## Zn<sub>5</sub>Sc<sub>4</sub>Sr (P4/mmm, no. 123)
GGA-PBEsol results
DOS within ~0.2 eV of E<sub>F</sub>: 0.829 states/eV per atom

## Sn<sub>2</sub>Cu<sub>2</sub>La<sub>3</sub> (Immm, no. 71)
r²SCAN results
DOS within ~0.2 eV of E<sub>F</sub>: 0.649 states/eV per atom
spin polarization around the Fermi energy: 34.91 %
maximum atom-resolved spin moment: 0.163 Bohr magnetons